According to HSE06+D3(BJ), a neutral selenium vacancy defect (site 1 of 3) in trigonal ordered HfTaS2.5Se1.5 [#156] (36-atom cell, from the pure elements) (remark: doubtful: it includes the strain energy of another functional's geometry) has a formation energy of 4.2 eV.

According to PET-OMat-S (machine-learned potential), a neutral cobalt vacancy defect (next to 8 Ga) in tetragonal Co4ZnGa3 [#123] (32-atom cell, from the pure elements) has a formation energy of 0.5 eV.

According to r²SCAN, a neutral palladium-on-zinc antisite defect (4-fold site) in tetragonal Ba2PdZn3Ga4 [#115] (30-atom cell, from the pure elements) has a formation energy of -0.9 eV.

According to rev-vdW-DF2, a neutral indium vacancy defect (site 2 of 2) in triclinic InGaBAs3 [#1] (24-atom cell, from the pure elements) (remark: doubtful: it includes the strain energy of another functional's geometry) has a formation energy of 0.8 eV.

At the HSE06 level, a neutral zirconium-on-molybdenum antisite defect (site 1 of 3) in trigonal Zr2TiMo3N6 [#149] (36-atom cell, from the pure elements) (remark: doubtful: it includes the strain energy of another functional's geometry) shows a formation energy of -2.5 eV.

At the r2SCAN+SOC level, a neutral calcium vacancy defect (15-fold site) in monoclinic Ca2GaAl2 [#12] (30-atom cell, from the pure elements) shows a formation energy of 2.5 eV.

According to r²SCAN, the neutral hydrogen interstitial in tetragonal YScAs2O8 [#119] (36-atom cell, from the pure elements) has a formation energy of 1.3 eV.

At the SCAN+rVV10 level, a neutral Y-on-Pt antisite (site 1 of 3) in Y2Pt4GeSi3 [P-4m2] (30-atom cell, from the pure elements) (remark: doubtful: it includes the strain energy of another functional's geometry) shows a formation energy of 1.7 eV.

At the r²SCAN level, a neutral lithium vacancy defect in monoclinic K3LiIrO4 [#15] (36-atom cell, from the pure elements) shows a formation energy of 3.3 eV.

According to optB88-vdW, a neutral molybdenum vacancy defect in tetragonal NbWMo2Si8 [#139] (24-atom cell, from the pure elements) (remark: doubtful: it includes the strain energy of another functional's geometry) has a formation energy of 3.7 eV.

At the PBEsol level, a neutral carbon vacancy defect (site 5 of 5) in orthorhombic Si8C7Ge [#25] (64-atom cell, from the pure elements) shows a formation energy of 3.6 eV.

At the HSE06 level, a neutral Ca interstitial in CaPt3Cu2 [P6/mmm] (36-atom cell, from the pure elements) (remark: doubtful: it includes the strain energy of another functional's geometry) shows a formation energy of -0.1 eV.

At the r²SCAN level, a neutral cobalt vacancy defect in rhombohedral CdCoC2O6 [#148] (40-atom cell, from the pure elements) (remark: doubtful) shows a formation energy of 3.8 eV.

According to MS-PBEl, a neutral O vacancy (site 2 of 4) in Li3AlGa2O6 [Cm] (36-atom cell, from the pure elements) (remark: doubtful: it includes the strain energy of another functional's geometry) has a formation energy of 2.9 eV.

According to r²SCAN, a neutral nickel vacancy defect (13-fold site) in tetragonal Ni3Au4 [#139] (35-atom cell, Ni-rich) has a formation energy of 0.7 eV.

According to rev-vdW-DF2, a neutral Se vacancy (site 8 of 8) in Zr2SnPtSe8 [P3m1] (36-atom cell, from the pure elements) (remark: doubtful: it includes the strain energy of another functional's geometry) has a formation energy of 2.1 eV.

According to r²SCAN, a neutral selenium vacancy defect in monoclinic PdTeSe [#11] (48-atom cell, from the pure elements) has a formation energy of 0.9 eV.

According to r²SCAN, a neutral Be interstitial in Be2CdZn2Se5 [R3m] (40-atom cell, from the pure elements) has a formation energy of 2.4 eV.

At the LDA level, a neutral selenium self-interstitial in orthorhombic CuAsSe2 [#62] (32-atom cell, from the pure elements) (remark: doubtful: it includes the strain energy of another functional's geometry) shows a formation energy of 0.5 eV.

According to r²SCAN, a neutral rhodium-on-hafnium antisite defect in hexagonal Hf3Rh2Al3 [#189] (24-atom cell, from the pure elements) has a formation energy of 0.8 eV.

According to PBEsol, a neutral B vacancy (site 1 of 2) in MnCoB2 [Pmc21] (32-atom cell, from the pure elements) has a formation energy of 1.7 eV.

According to LAK, a neutral magnesium self-interstitial in triclinic MgPb2SnS4 [#2] (32-atom cell, from the pure elements) (remark: doubtful: it includes the strain energy of another functional's geometry) has a formation energy of 1.5 eV.

According to PBEsol, a neutral oxygen vacancy defect (site 2 of 3) in rhombohedral Mg4Zn3O7 [#146] (28-atom cell, from the pure elements) has a formation energy of 5.2 eV.

According to PBEsol, a neutral tin-on-gold antisite defect (5-fold site) in tetragonal Ba2Au3Sn4Ge [#115] (30-atom cell, from the pure elements) has a formation energy of 0.8 eV.